orthorhombic lithium tetraselenophosphate (Pmn2₁) / PET-OMAD-S (machine-learned potential) / bulk modulus B 27 GPa
trigonal CrTa₂Ge₃C₆ (P3m1), in the unit cell of Ta₂TiGe₃C₆ / PBEsol / bulk modulus B 161 GPa
WZnAl2 (I-4m2) / PBEsol / bulk modulus B 159 GPa
trigonal PtSrTeO₆ (P312) / N12 / bulk modulus B 105 GPa
monoclinic La₆P₃As₂Bi (C2/m) / PET-OMat-S (machine-learned potential) / bulk modulus B 62 GPa
Y3TiO (Pm-3m), on the lattice of Y3ZrO / r²SCAN / bulk modulus B 71 GPa
TiTaIrCo5 (Pmm2) / PBEsol / bulk modulus B 269 GPa
tetragonal MnNaAs (P4/nmm), pressurized to 4.5 GPa / PET-OMat-S (machine-learned potential) / bulk modulus B 63 GPa
cubic PbAg₇ (Fm3̄m) / vdW-DF-C09 / bulk modulus B 99 GPa
hexagonal Sn₂CrHf₆ (P6̄2m) / MACE-MPA-0 (machine-learned potential) / bulk modulus B 103 GPa
cubic AuRuSc₂ (Fm3̄m) / optB86b-vdW / bulk modulus B 136 GPa
trigonal MgHg₅S₃Se₃ (P3m1) / PET-OMat-S (machine-learned potential) / bulk modulus B 45 GPa
tetragonal NiFe₂B₂ (P4/mbm) / LDA (remark: doubtful) / bulk modulus B 320 GPa
monoclinic AlSCl (P2₁/m) / rev-vdW-DF2 / bulk modulus B 16 GPa
Ag3AuO6 (P1) / MACE-MPA-0 (machine-learned potential) / bulk modulus B 59 GPa
SiSn (P63mc) / GFN1-xTB (tight binding) / bulk modulus B 64 GPa